Relaxed structures from a DFT study of Co on La's site in La2O3 (P-3m1)

They can include metastable forms and reference structures, such as a clean host or a free molecule. Learned potentials proposed many of the starting structures, and made any amorphous part.

A periodic cell (CoLa47O72, charge -3, net moment 1 μB), relaxed in HSE06:
120
Lattice="0 13.6321 0 11.8057 -6.816 0 0 -6.816 -12.254" pbc="T T T"
O 9.897 -10.232 -12.246
O 4.142 -6.955 -12.218
O 7.916 -6.827 -12.216
O 5.886 -3.4 -12.215
O 9.821 -3.427 -12.247
O 1.953 -3.027 -12.154
O 7.805 -0.037 -12.195
O 3.925 0.051 -12.233
O 5.917 3.343 -12.238
O 11.53 -0.132 -12.139
La 1.957 5.745 -10.86
La 11.799 -11.317 -10.805
La 5.883 -7.959 -10.756
La 9.817 -7.952 -10.754
La 3.937 -4.501 -10.814
La 7.874 -4.557 -10.744
La 1.971 -1.106 -10.707
La 5.922 -1.148 -10.731
La 9.85 -1.123 -10.739
La 7.847 2.24 -10.731
La 0.012 2.28 -10.717
La 3.922 2.267 -10.712
O 1.969 -5.612 -10.204
O 7.856 -9.129 -10.114
O 11.787 -9.044 -10.058
O 5.892 -5.667 -10.102
O 9.853 -5.679 -10.07
O 7.869 -2.311 -10.069
O 9.831 1.173 -10.067
O 0.036 4.54 -10.085
O 3.897 4.529 -10.102
O 3.95 -2.256 -10.047
O 5.881 1.131 -10.039
O 1.962 1.195 -10.047
O 9.76 -7.983 -8.37
O 0.002 -4.519 -8.361
O 1.975 5.796 -8.449
O 5.889 -7.949 -8.321
O 7.857 -4.561 -8.298
O 3.941 -4.54 -8.349
O 5.958 -1.161 -8.318
O 9.838 -1.117 -8.281
O 7.87 2.26 -8.284
O 1.98 -1.086 -8.202
O 0.001 2.284 -8.223
O 3.919 2.266 -8.212
La 5.889 -5.679 -7.672
La 9.864 1.155 -7.661
La 7.829 4.532 -7.666
La 0.069 4.606 -7.677
La 3.865 4.578 -7.67
La 1.957 8.013 -7.71
La 11.775 -9.04 -7.642
La 9.835 -5.729 -7.641
La 3.964 -2.259 -7.626
La 7.893 -2.293 -7.644
La 5.9 1.103 -7.608
La 1.946 1.171 -7.525
O 11.492 -6.964 -6.273
O 1.951 3.802 -6.313
O 4.207 -0.144 -6.158
O 0.041 6.895 -6.191
O 7.835 -6.859 -6.142
O 5.911 -3.455 -6.138
O 1.991 -3.45 -6.145
O 9.801 -3.414 -6.075
O 7.901 -0.009 -6.098
O 5.958 3.405 -6.093
O 9.864 3.417 -6.125
O 3.926 6.818 -6.137
O 1.896 1.213 -4.976
La 1.988 5.719 -4.652
La 9.837 -7.971 -4.637
La 3.945 -4.568 -4.616
La 7.859 -4.563 -4.606
La 11.704 -4.472 -4.623
La 5.893 -1.126 -4.57
La 9.824 -1.12 -4.613
La 7.899 2.275 -4.605
La 5.896 5.637 -4.605
La 0.033 9.131 -4.616
La 2.055 -1.084 -4.526
La 3.969 2.202 -4.526
O 9.811 -5.714 -3.992
O 3.955 -2.347 -3.96
O 0.045 -2.226 -3.961
O 9.874 1.146 -3.958
O 3.923 4.508 -3.96
O 0.012 4.611 -4.017
O 1.967 7.996 -3.954
O 7.909 -2.306 -3.949
O 5.99 1.152 -3.941
O 7.854 4.528 -3.941
O 5.908 7.918 -3.95
O 11.697 -4.458 -2.306
O 7.896 -4.586 -2.153
O 9.87 -1.131 -2.165
O 1.981 5.731 -2.221
O 5.882 5.655 -2.159
O 9.817 5.661 -2.193
O 0.005 9.134 -2.186
O 3.954 9.075 -2.173
O 6.025 -1.21 -2.15
O 1.955 -1.09 -2.125
O 3.906 2.279 -2.122
O 7.889 2.267 -2.147
Co 2.998 0.556 -2.016
La 0.072 4.511 -1.55
La 9.939 -5.695 -1.544
La 7.943 -2.32 -1.514
La 3.973 -2.236 -1.529
La 5.881 1.069 -1.522
La 9.873 1.151 -1.511
La 3.871 4.521 -1.518
La 7.862 4.53 -1.512
La 5.898 7.935 -1.505
La 1.968 7.988 -1.512
La 0.015 11.422 -1.52
O 0.015 6.917 0
O 1.961 10.229 -0.022

A periodic cell (CoLa47O72, net moment 4 μB), relaxed in HSE06:
120
Lattice="0 13.6321 0 11.8057 -6.816 0 0 -6.816 -12.254" pbc="T T T"
O 7.853 -6.82 -12.25
O 4.238 -6.98 -12.184
O 1.967 -3.036 -12.184
O 11.508 -0.171 -12.164
O 0.008 0.03 -12.242
O 7.869 -0.021 -12.226
La 9.858 -7.947 -10.754
La 0.001 -4.542 -10.781
La 3.932 -4.538 -10.783
La 5.896 -1.129 -10.754
La 1.957 5.706 -10.797
La 5.911 -7.952 -10.741
La 7.859 -4.58 -10.735
La 11.773 -4.525 -10.744
La 1.966 -1.117 -10.748
La 9.828 -1.137 -10.737
La 7.887 2.236 -10.744
La 3.966 2.302 -10.746
O 1.968 -5.66 -10.158
O 7.927 -9.136 -10.119
O 11.781 -9.091 -10.063
O 9.832 -5.681 -10.09
O 3.962 -2.274 -10.067
O 7.817 -2.329 -10.11
O 5.904 1.139 -10.103
O 1.973 1.23 -10.111
O 0.022 4.531 -10.057
O 3.907 4.538 -10.068
O 5.9 -5.653 -10.049
O 9.84 1.162 -10.045
O 5.925 -7.955 -8.271
O 9.817 -7.952 -8.322
O 0.011 -4.55 -8.306
O 7.866 -4.558 -8.28
O 3.924 -4.549 -8.308
O 11.793 -4.548 -8.285
O 1.969 -1.101 -8.273
O 5.931 -1.134 -8.328
O 9.815 -1.138 -8.261
O 3.952 2.276 -8.294
O 7.874 2.263 -8.289
O 1.963 5.729 -8.341
La 11.79 -9.083 -7.671
La 3.956 -2.264 -7.674
La 7.861 -2.293 -7.654
La 5.91 1.117 -7.652
La 1.972 1.17 -7.691
La 7.882 4.527 -7.66
La 0.02 4.564 -7.666
La 3.911 4.57 -7.674
La 1.968 7.967 -7.668
La 5.886 -5.677 -7.644
La 9.832 -5.698 -7.642
La 9.852 1.143 -7.642
O 11.736 -6.849 -6.154
O 4.024 -0.022 -6.169
O 1.984 3.483 -6.203
O 7.913 -6.818 -6.077
O 1.969 -3.365 -6.116
O 5.873 -3.378 -6.118
O 9.843 -3.44 -6.096
O 7.814 0.011 -6.071
O 5.886 3.373 -6.092
O 9.86 3.428 -6.119
O 0.019 6.806 -6.109
O 3.921 6.802 -6.114
La 11.781 -4.535 -4.696
La 1.96 -1.164 -4.738
La 3.972 2.3 -4.725
La 9.832 -7.955 -4.623
La 7.896 -4.564 -4.584
La 3.939 -4.511 -4.589
La 5.906 -1.129 -4.621
La 9.852 -1.148 -4.591
La 7.847 2.249 -4.582
La 11.802 2.294 -4.592
La 1.97 5.702 -4.63
La 5.894 5.674 -4.592
O 1.984 1.137 -4.246
O 7.889 -2.289 -3.954
O 0.008 4.496 -3.955
O 7.851 4.524 -3.953
O 1.972 7.986 -3.962
O 9.89 -5.659 -3.929
O 3.874 -2.229 -3.926
O 9.84 1.131 -3.948
O 5.84 1.17 -3.907
O 3.934 4.498 -3.937
O 5.901 7.955 -3.949
O 0.054 11.392 -3.932
Co 2.014 1.115 -2.297
O 5.937 -1.153 -2.22
O 9.872 -1.162 -2.153
O 1.943 -0.708 -2.171
O 0.327 2.091 -2.194
O 3.561 2.095 -2.167
O 11.804 2.305 -2.165
O 1.963 5.725 -2.232
O 5.88 5.668 -2.157
O 9.806 5.663 -2.219
O 3.939 9.127 -2.16
O 7.907 -4.568 -2.145
O 7.847 2.249 -2.146
La 9.951 -5.711 -1.513
La 7.884 -2.285 -1.534
La 3.933 -2.186 -1.503
La 5.828 1.098 -1.496
La 9.847 1.131 -1.518
La 0.085 4.466 -1.525
La 3.861 4.516 -1.507
La 7.86 4.533 -1.532
La 11.804 4.622 -1.505
La 1.968 7.975 -1.534
La 5.902 7.955 -1.519
O 9.999 -3.505 -0.08
O 5.74 3.313 -0.096
O 1.966 10.428 -0.115
O 5.88 -3.394 -0.015
O 9.861 3.415 -0.011
O 3.92 6.814 -0.022

A periodic cell (CoLa47O72, charge +1, net moment 5 μB), relaxed in HSE06:
120
Lattice="0 13.6321 0 11.8057 -6.816 0 0 -6.816 -12.254" pbc="T T T"
O 4.261 -6.988 -12.175
O 1.967 -3.016 -12.198
O 11.479 -0.172 -12.175
La 9.86 -7.95 -10.756
La 0 -4.552 -10.782
La 3.935 -4.552 -10.782
La 5.88 -1.134 -10.756
La 1.967 5.704 -10.802
La 5.916 -7.951 -10.731
La 7.851 -4.576 -10.734
La 11.772 -4.509 -10.748
La 1.967 -1.126 -10.743
La 9.825 -1.135 -10.731
La 7.89 2.24 -10.734
La 3.969 2.307 -10.748
O 1.967 -5.665 -10.159
O 7.936 -9.136 -10.122
O 11.776 -9.102 -10.066
O 9.831 -5.68 -10.118
O 3.964 -2.285 -10.066
O 7.805 -2.32 -10.122
O 5.91 1.136 -10.118
O 1.967 1.23 -10.141
O 0.023 4.536 -10.065
O 3.912 4.536 -10.065
O 5.904 -5.65 -10.034
O 9.837 1.166 -10.034
O 5.934 -7.958 -8.252
O 9.822 -7.948 -8.331
O 0.015 -4.559 -8.296
O 3.92 -4.559 -8.295
O 7.869 -4.546 -8.282
O 11.79 -4.544 -8.306
O 1.967 -1.105 -8.271
O 5.919 -1.132 -8.331
O 9.807 -1.142 -8.252
O 3.951 2.272 -8.306
O 7.871 2.27 -8.282
O 1.967 5.723 -8.345
La 11.785 -9.093 -7.68
La 9.828 -5.697 -7.662
La 3.955 -2.277 -7.68
La 7.844 -2.282 -7.656
La 5.913 1.119 -7.662
La 1.967 1.171 -7.715
La 7.896 4.534 -7.656
La 0.02 4.571 -7.678
La 3.915 4.571 -7.678
La 1.967 7.952 -7.667
La 5.891 -5.674 -7.635
La 9.85 1.142 -7.635
O 1.967 3.454 -6.194
O 7.946 -6.8 -6.075
O 11.746 -6.816 -6.145
O 9.89 -3.467 -6.081
O 5.865 -3.371 -6.124
O 1.967 -3.333 -6.101
O 3.994 0 -6.145
O 7.795 0.016 -6.076
O 5.85 3.349 -6.081
O 9.875 3.445 -6.124
O 0.022 6.777 -6.102
O 3.913 6.777 -6.103
La 11.742 -4.514 -4.762
La 1.967 -1.193 -4.779
La 3.998 2.302 -4.762
La 9.837 -7.943 -4.621
La 7.898 -4.57 -4.581
La 3.939 -4.513 -4.585
La 5.903 -1.128 -4.621
La 9.86 -1.146 -4.587
La 7.843 2.246 -4.581
La 11.802 2.303 -4.585
La 1.967 5.694 -4.625
La 5.881 5.67 -4.587
O 1.967 1.142 -4.214
O 7.894 -2.291 -3.97
O 9.842 1.135 -3.956
O 7.847 4.525 -3.97
O 1.967 7.99 -3.968
O 5.899 7.951 -3.956
O 9.911 -5.639 -3.891
O 3.86 -2.226 -3.913
O 5.83 1.177 -3.891
O 0.003 4.47 -3.916
O 3.932 4.47 -3.916
O 0.075 11.406 -3.913
Co 1.967 1.142 -2.375
O 7.887 -4.565 -2.152
O 5.945 -1.162 -2.232
O 9.859 -1.147 -2.157
O 7.853 2.251 -2.152
O 11.8 2.304 -2.159
O 1.967 5.739 -2.24
O 5.882 5.669 -2.157
O 9.795 5.654 -2.232
O 3.94 9.12 -2.159
O 1.967 -0.626 -2.13
O 0.435 2.027 -2.133
O 3.5 2.027 -2.133
La 9.883 -5.739 -1.477
La 7.884 -2.287 -1.543
La 3.961 -2.2 -1.487
La 5.857 1.077 -1.477
La 9.842 1.136 -1.521
La 0.077 4.538 -1.488
La 3.858 4.538 -1.488
La 7.857 4.529 -1.543
La 11.779 4.616 -1.487
La 1.967 7.979 -1.539
La 5.898 7.952 -1.521
O 10.016 -3.519 -0.105
O 5.724 3.297 -0.105
O 1.967 10.453 -0.126
O 5.861 -3.38 -0.025
O 7.821 0.01 -0.014
O 9.88 3.436 -0.025
O 0.006 6.775 -0.033
O 3.929 6.775 -0.033
O 7.919 6.826 -0.014

A periodic cell (CoLa47O72, charge +3, net moment 5 μB), relaxed in HSE06:
120
Lattice="0 13.6321 0 11.8057 -6.816 0 0 -6.816 -12.254" pbc="T T T"
O 4.048 -6.945 -12.119
O 1.897 -3.223 -12.108
O 11.506 -0.165 -12.07
La 5.882 -1.126 -10.752
La 3.97 2.371 -10.756
La 1.859 5.696 -10.774
La 11.761 -11.454 -10.75
La 6.032 -7.97 -10.704
La 9.925 -7.97 -10.744
La 7.862 -4.563 -10.727
La 3.931 -4.544 -10.73
La 11.753 -4.516 -10.74
La 9.797 -1.148 -10.695
La 1.993 -1.026 -10.714
La 7.89 2.244 -10.732
O 1.986 1.224 -10.154
O 7.953 -9.108 -10.113
O 1.968 -5.676 -10.12
O 5.884 -5.677 -10.08
O 9.827 -5.701 -10.113
O 0.069 -2.321 -10.126
O 3.922 -2.285 -10.106
O 7.786 -2.318 -10.089
O 5.893 1.16 -10.137
O 3.946 4.641 -10.145
O 11.774 -2.306 -10.032
O 9.795 1.138 -10.002
O 11.804 -11.401 -8.28
O 5.981 -7.953 -8.291
O 9.901 -7.965 -8.326
O 3.923 -4.558 -8.295
O 7.865 -4.556 -8.279
O 11.792 -4.561 -8.305
O 1.976 -1.069 -8.319
O 5.885 -1.114 -8.338
O 3.949 2.34 -8.324
O 7.866 2.29 -8.279
O 1.938 5.693 -8.335
O 9.779 -1.151 -8.203
La 9.829 -5.697 -7.653
La 0.039 -2.312 -7.683
La 3.94 -2.277 -7.668
La 5.913 1.14 -7.69
La 1.974 1.191 -7.705
La 3.937 4.632 -7.713
La 1.961 7.927 -7.652
La 5.894 -5.672 -7.635
La 7.799 -2.285 -7.64
La 11.789 -2.265 -7.638
La 9.825 1.135 -7.605
La 7.944 4.546 -7.626
O 5.836 -3.352 -6.153
O 7.978 -6.818 -6.085
O 9.906 -3.501 -6.052
O 1.963 -3.295 -6.128
O 0.062 0.043 -6.061
O 3.953 0.052 -6.129
O 7.743 0.054 -6.06
O 1.975 3.418 -6.129
O 5.864 3.394 -6.083
O 9.88 3.448 -6.105
O 0.028 6.745 -6.075
O 3.94 6.744 -6.14
La 4.003 2.334 -4.86
La 11.787 -4.544 -4.711
La 1.961 -1.138 -4.731
La 9.861 -7.949 -4.592
La 7.929 -4.562 -4.573
La 3.95 -4.518 -4.597
La 5.881 -1.088 -4.595
La 9.846 -1.145 -4.593
La 7.849 2.263 -4.59
La 1.959 5.658 -4.592
La 5.907 5.67 -4.6
La 0.004 9.112 -4.577
O 7.855 -2.269 -3.964
O 9.844 1.135 -3.96
O 2.063 1.193 -4.018
O 7.87 4.54 -3.955
O 1.984 7.955 -3.963
O 5.914 7.961 -3.972
O 9.931 -5.645 -3.857
O 11.786 -2.349 -3.885
O 3.858 -2.24 -3.902
O 3.954 4.446 -3.866
O 0.094 11.401 -3.881
O 5.793 1.232 -3.848
O 7.897 -4.554 -2.15
O 5.885 -1.116 -2.176
O 9.835 -1.142 -2.156
Co 1.97 1.13 -2.195
O 7.866 2.257 -2.164
O 1.959 5.671 -2.172
O 5.899 5.687 -2.17
O 9.825 5.657 -2.194
O 0.003 9.103 -2.15
O 3.945 9.101 -2.159
O 1.969 -0.657 -2.02
O 0.435 2.032 -1.998
O 3.426 1.996 -1.631
La 9.875 -5.736 -1.455
La 3.934 -2.28 -1.519
La 7.845 -2.273 -1.54
La 11.784 -2.26 -1.507
La 5.938 1.148 -1.485
La 9.846 1.146 -1.52
La 7.877 4.542 -1.524
La 3.959 4.593 -1.495
La 11.785 4.59 -1.471
La 1.969 7.948 -1.537
La 5.927 7.959 -1.528
O 9.98 -3.505 -0.071
O 5.808 3.358 -0.11
O 3.917 6.731 -0.056
O 1.97 10.404 -0.097
O 5.874 -3.354 -0.026
O 7.776 0.024 -0.032
O 9.86 3.407 -0.012
O 0.004 6.752 -0.016
O 7.907 6.829 -0.015

A periodic cell (CoLa47O72, charge +2, net moment 6 μB), relaxed in HSE06:
120
Lattice="0 13.6321 0 11.8057 -6.816 0 0 -6.816 -12.254" pbc="T T T"
O 4.038 -6.871 -12.163
O 0.001 -0.044 -12.249
O 7.921 0.017 -12.245
O 2.016 -3.027 -12.14
O 11.516 -0.206 -12.109
La 1.867 5.702 -10.766
La 11.799 -11.372 -10.748
La 5.998 -7.99 -10.706
La 9.889 -7.955 -10.74
La 7.827 -4.578 -10.728
La 3.88 -4.462 -10.75
La 11.756 -4.533 -10.723
La 9.813 -1.15 -10.704
La 1.967 -1.108 -10.719
La 5.891 -1.106 -10.738
La 7.91 2.228 -10.721
La 3.958 2.342 -10.747
O 7.923 -9.122 -10.12
O 1.961 -5.663 -10.121
O 5.84 -5.688 -10.1
O 9.809 -5.691 -10.107
O 7.791 -2.327 -10.109
O 1.974 1.244 -10.123
O 5.909 1.166 -10.12
O 3.926 4.622 -10.124
O 11.79 -9.104 -10.043
O 11.795 -2.311 -10.024
O 3.971 -2.238 -10.033
O 9.836 1.149 -10.012
O 5.961 -7.962 -8.293
O 9.831 -7.957 -8.316
O 0.008 -4.564 -8.264
O 7.834 -4.564 -8.296
O 11.779 -4.567 -8.274
O 3.91 -4.528 -8.285
O 5.927 -1.103 -8.315
O 3.954 2.319 -8.323
O 7.884 2.28 -8.271
O 1.939 5.708 -8.326
O 9.793 -1.156 -8.227
O 1.967 -1.09 -8.239
La 11.796 -9.097 -7.656
La 5.864 -5.679 -7.651
La 5.915 1.147 -7.658
La 1.98 1.191 -7.704
La 3.919 4.603 -7.69
La 1.963 7.948 -7.65
La 9.802 -5.704 -7.646
La 7.825 -2.292 -7.639
La 11.802 -2.265 -7.639
La 3.964 -2.248 -7.649
La 9.846 1.124 -7.611
La 7.909 4.537 -7.618
O 1.985 3.435 -6.164
O 7.952 -6.811 -6.071
O 11.756 -6.826 -6.081
O 9.868 -3.491 -6.06
O 5.869 -3.361 -6.126
O 1.958 -3.331 -6.08
O 4.009 0.037 -6.129
O 7.797 0.033 -6.05
O 5.853 3.38 -6.082
O 9.864 3.444 -6.083
O 0.012 6.751 -6.076
O 3.944 6.775 -6.142
La 1.96 -1.189 -4.767
La 4.002 2.313 -4.759
La 11.753 -4.544 -4.737
La 9.854 -7.943 -4.591
La 7.904 -4.565 -4.561
La 3.947 -4.526 -4.602
La 9.861 -1.153 -4.561
La 5.903 -1.101 -4.597
La 7.881 2.258 -4.586
La 1.957 5.668 -4.606
La 5.894 5.666 -4.573
La 0.012 9.112 -4.569
O 1.992 1.136 -4.151
O 1.983 7.966 -3.969
O 9.914 -5.637 -3.855
O 7.87 -2.276 -3.936
O 3.866 -2.242 -3.913
O 9.857 1.125 -3.934
O 5.856 1.207 -3.875
O 0.001 4.446 -3.893
O 3.935 4.467 -3.888
O 7.858 4.533 -3.946
O 5.906 7.951 -3.948
O 0.094 11.403 -3.876
Co 1.992 1.13 -2.312
O 5.9 -1.123 -2.174
O 1.954 5.718 -2.217
O 9.812 5.661 -2.197
O 3.944 9.106 -2.168
O 7.894 -4.56 -2.125
O 9.867 -1.16 -2.127
O 0.455 2.01 -2.072
O 7.881 2.259 -2.144
O 5.894 5.675 -2.143
O 0.011 9.102 -2.146
O 2.014 -0.637 -2.049
O 3.533 1.991 -2.038
La 9.889 -5.736 -1.452
La 3.949 -2.289 -1.521
La 7.867 -2.277 -1.527
La 5.938 1.147 -1.503
La 9.868 1.13 -1.504
La 0.077 4.516 -1.469
La 7.87 4.543 -1.522
La 3.873 4.552 -1.466
La 11.782 4.593 -1.459
La 5.91 7.942 -1.513
La 1.976 7.956 -1.527
O 10.02 -3.527 -0.061
O 5.746 3.315 -0.103
O 1.978 10.426 -0.114
O 5.846 -3.339 -0.03
O 7.79 0.007 -0.01
O 9.888 3.423 -0.016
O 3.925 6.786 -0.043

A periodic cell (CoLa47O72, charge +2, net moment 6 μB), relaxed in HSE06:
120
Lattice="0 13.6321 0 11.8057 -6.816 0 0 -6.816 -12.254" pbc="T T T"
O 1.967 -3.28 -12.186
O 4.284 -6.947 -12.139
O 11.457 -0.131 -12.14
La 11.765 -11.451 -10.77
La 9.881 -7.966 -10.766
La 3.977 -4.635 -10.77
La 11.766 -4.491 -10.755
La 5.861 -1.15 -10.766
La 3.976 2.325 -10.755
La 1.968 5.693 -10.793
La 5.937 -7.954 -10.722
La 7.875 -4.572 -10.732
La 9.805 -1.138 -10.722
La 1.969 -1.041 -10.737
La 7.867 2.244 -10.732
O 1.968 1.204 -10.166
O 7.953 -9.133 -10.114
O 1.968 -5.685 -10.149
O 9.847 -5.688 -10.126
O 0.043 -2.318 -10.147
O 3.894 -2.318 -10.147
O 7.789 -2.318 -10.114
O 5.895 1.128 -10.126
O 0.01 4.543 -10.07
O 3.927 4.543 -10.07
O 5.944 -5.663 -10.018
O 9.798 1.152 -10.018
O 9.871 -7.961 -8.354
O 5.872 -1.144 -8.353
O 0.003 -4.581 -8.31
O 3.933 -4.581 -8.309
O 7.89 -4.542 -8.271
O 11.802 -4.537 -8.32
O 1.968 -1.082 -8.341
O 3.94 2.279 -8.32
O 7.852 2.274 -8.271
O 1.968 5.705 -8.344
O 5.949 -7.961 -8.237
O 9.793 -1.145 -8.237
La 9.847 -5.701 -7.671
La 0.01 -2.303 -7.708
La 3.927 -2.303 -7.707
La 7.816 -2.278 -7.661
La 5.895 1.115 -7.67
La 1.968 1.174 -7.702
La 7.926 4.538 -7.661
La 0.009 4.574 -7.676
La 3.927 4.574 -7.676
La 1.968 7.932 -7.666
La 5.911 -5.674 -7.624
La 9.831 1.142 -7.624
O 1.968 3.443 -6.157
O 7.975 -6.803 -6.085
O 11.801 -6.798 -6.142
O 9.908 -3.472 -6.071
O 5.836 -3.358 -6.14
O 1.968 -3.303 -6.145
O 3.941 0.018 -6.141
O 7.767 0.013 -6.085
O 5.833 3.344 -6.071
O 9.906 3.458 -6.14
O 0.031 6.771 -6.104
O 3.906 6.771 -6.104
La 11.754 -4.503 -4.759
La 1.968 -1.162 -4.768
La 3.987 2.313 -4.759
La 9.855 -7.944 -4.621
La 7.921 -4.564 -4.588
La 3.944 -4.508 -4.585
La 5.887 -1.127 -4.621
La 9.839 -1.136 -4.619
La 7.821 2.252 -4.588
La 11.797 2.308 -4.585
La 1.968 5.689 -4.612
La 5.902 5.68 -4.619
O 1.968 1.162 -4.143
O 7.88 -2.285 -3.984
O 9.835 1.146 -3.977
O 7.861 4.531 -3.983
O 1.968 7.98 -3.958
O 5.907 7.962 -3.977
O 9.932 -5.636 -3.882
O 11.787 -2.326 -3.909
O 3.846 -2.223 -3.898
O 5.809 1.18 -3.881
O 3.955 4.49 -3.908
O 0.09 11.409 -3.898
Co 1.968 1.17 -2.307
O 7.889 -4.557 -2.168
O 5.93 -1.161 -2.227
O 9.839 -1.131 -2.182
O 7.853 2.259 -2.168
O 11.798 2.307 -2.153
O 1.968 5.692 -2.185
O 5.902 5.685 -2.182
O 9.812 5.655 -2.227
O 3.944 9.123 -2.153
O 1.968 -0.6 -2.061
O 0.451 2.08 -2.045
O 3.485 2.081 -2.044
La 9.873 -5.734 -1.472
La 7.868 -2.282 -1.547
La 3.955 -2.197 -1.485
La 11.787 -2.234 -1.529
La 5.869 1.082 -1.471
La 9.826 1.154 -1.532
La 7.874 4.534 -1.547
La 3.955 4.582 -1.528
La 11.786 4.619 -1.485
La 1.968 7.975 -1.544
La 5.915 7.97 -1.532
O 9.985 -3.496 -0.117
O 5.756 3.32 -0.117
O 1.968 10.438 -0.11
O 5.874 -3.387 -0.019
O 7.83 0.013 -0.031
O 9.867 3.429 -0.019
O 0.013 6.748 -0.047
O 3.923 6.747 -0.047
O 7.911 6.828 -0.031

A periodic cell (CoLa47O72, net moment 4 μB), relaxed in HSE06:
120
Lattice="0 13.6321 0 11.8057 -6.816 0 0 -6.816 -12.254" pbc="T T T"
O 7.853 -6.821 -12.251
O 4.238 -6.98 -12.185
O 1.967 -3.037 -12.185
O 11.508 -0.171 -12.164
O 0.007 0.03 -12.243
O 7.869 -0.021 -12.227
La 9.857 -7.948 -10.755
La 0.001 -4.543 -10.782
La 3.932 -4.538 -10.784
La 5.897 -1.129 -10.755
La 1.957 5.705 -10.799
La 5.91 -7.953 -10.742
La 7.859 -4.581 -10.737
La 11.773 -4.526 -10.745
La 1.965 -1.118 -10.749
La 9.828 -1.137 -10.738
La 7.887 2.236 -10.745
La 3.966 2.302 -10.747
O 1.968 -5.66 -10.159
O 7.927 -9.136 -10.12
O 11.781 -9.091 -10.064
O 5.9 -5.653 -10.05
O 9.831 -5.682 -10.091
O 3.962 -2.274 -10.069
O 7.817 -2.329 -10.111
O 5.904 1.138 -10.104
O 1.973 1.229 -10.112
O 0.022 4.531 -10.058
O 3.907 4.538 -10.069
O 9.84 1.162 -10.046
O 5.925 -7.956 -8.272
O 9.817 -7.952 -8.322
O 0.011 -4.551 -8.307
O 7.866 -4.559 -8.281
O 3.924 -4.55 -8.309
O 11.793 -4.548 -8.286
O 1.969 -1.102 -8.274
O 5.931 -1.135 -8.329
O 9.815 -1.138 -8.262
O 3.952 2.276 -8.295
O 7.874 2.262 -8.29
O 1.963 5.729 -8.342
La 11.79 -9.083 -7.672
La 3.956 -2.265 -7.675
La 7.861 -2.293 -7.655
La 5.91 1.117 -7.653
La 1.972 1.17 -7.693
La 7.881 4.527 -7.662
La 0.02 4.563 -7.667
La 3.91 4.57 -7.676
La 1.968 7.967 -7.669
La 5.886 -5.677 -7.645
La 9.832 -5.698 -7.643
La 9.852 1.143 -7.643
O 11.736 -6.849 -6.155
O 4.024 -0.022 -6.171
O 1.984 3.483 -6.205
O 7.913 -6.819 -6.078
O 1.969 -3.366 -6.117
O 5.873 -3.379 -6.12
O 9.843 -3.44 -6.097
O 7.814 0.011 -6.072
O 5.886 3.372 -6.093
O 9.86 3.427 -6.121
O 0.019 6.806 -6.11
O 3.921 6.801 -6.116
La 11.781 -4.536 -4.697
La 1.96 -1.164 -4.739
La 3.972 2.3 -4.727
La 9.831 -7.956 -4.624
La 7.896 -4.564 -4.585
La 3.939 -4.512 -4.591
La 5.906 -1.129 -4.622
La 9.852 -1.149 -4.592
La 7.847 2.248 -4.583
La 11.802 2.293 -4.593
La 1.97 5.702 -4.632
La 5.893 5.673 -4.594
O 1.984 1.137 -4.247
O 7.889 -2.289 -3.955
O 0.008 4.495 -3.956
O 7.851 4.524 -3.954
O 1.972 7.986 -3.963
O 5.901 7.955 -3.95
O 9.889 -5.66 -3.931
O 3.874 -2.229 -3.927
O 9.84 1.13 -3.95
O 5.84 1.17 -3.908
O 3.934 4.497 -3.938
O 0.053 11.391 -3.934
Co 2.015 1.115 -2.299
O 5.937 -1.153 -2.222
O 9.872 -1.162 -2.154
O 1.942 -0.708 -2.172
O 0.327 2.09 -2.196
O 3.561 2.095 -2.168
O 11.804 2.305 -2.166
O 1.963 5.724 -2.233
O 5.88 5.667 -2.158
O 9.806 5.663 -2.22
O 3.939 9.127 -2.161
O 7.907 -4.568 -2.146
O 7.847 2.248 -2.147
La 9.951 -5.711 -1.515
La 7.884 -2.286 -1.535
La 3.933 -2.186 -1.505
La 5.828 1.098 -1.497
La 9.847 1.13 -1.519
La 0.084 4.465 -1.526
La 3.861 4.516 -1.508
La 7.86 4.532 -1.533
La 11.804 4.622 -1.507
La 1.968 7.974 -1.535
La 5.902 7.955 -1.52
O 9.999 -3.506 -0.082
O 5.74 3.312 -0.097
O 1.966 10.428 -0.116
O 5.881 -3.395 -0.015
O 9.861 3.415 -0.012
O 3.92 6.814 -0.024
